Calculated properties

DD-r²SCAN run on m-hafnium dioxide, Ba atom occupying a Hf lattice site next to a vacancy on the O sublattice, oxygen site having 3 hafnium neighbours, mean distance 2.08 Å, excess of spin-up over spin-down worth 0 μB at charge -2 and 1 μB at charge -3 (remark: a lower electronic state was found; such barriers missed their lab check, and real ones can be far lower) finished: classical capture barrier from the configuration-coordinate curves (electron capture at charge -2) = 0.03 eV, Marcus capture barrier (electron capture at charge -2) = 0.04 eV